crystal	symmetry	system	functional	remark	common logarithm of the permeability coefficient in atoms per metre per second at 100 °C	common logarithm of the permeability coefficient in atoms per metre per second at 400 °C	common logarithm of the permeability coefficient in atoms per metre per second at 800 °C
N1 W1	Pm-3m	boron hopping between interstitial positions, exposed to B2H6 and H2 at 1 bar each, extrapolated from infinite dilution, ignoring compound formation	PBEsol + harmonic transition-state theory on rescaled r2SCAN geometries and vibrations	not checked against measurements; a lower path may have been missed; beyond the dilute limit, so only a formal value	-39.4	-9.3	4.8
Al1 Ni3	Pm-3m	chlorine hopping between interstitial positions, exposed to HCl and H2 at 1 bar each, extrapolated from infinite dilution, ignoring compound formation	r2SCAN + harmonic transition-state theory	not checked against measurements; run without spin, though r2SCAN would give the crystal moments; the small cell strains the interstitial, raising its energy; the small cell strains the saddle, raising its energy	-67.0	-29.3	-11.7
Pt	Fm-3m	helium hopping between interstitial positions, in a 1 bar helium atmosphere, treated as a dilute solid solution with no compound phases	r2SCAN+rVV10 + harmonic transition-state theory on rescaled r2SCAN geometries and vibrations	not checked against measurements; run without spin, though r2SCAN would give the crystal moments; in at least one functional the barrier is too small to resolve; rough, as the barrier is comparable to kT	-52.9	-22.0	-7.6
Al3 Nb1	I4/mmm	sulfur hopping between interstitial positions, along the fastest axis, almost isotropic, S2 pressure of 1 bar, dilute-solution approximation, compound formation neglected	r2SCAN+rVV10 + harmonic transition-state theory on rescaled r2SCAN geometries and vibrations	not checked against measurements; reaching this path from the most stable site may cost more	-39.1	-13.9	-2.0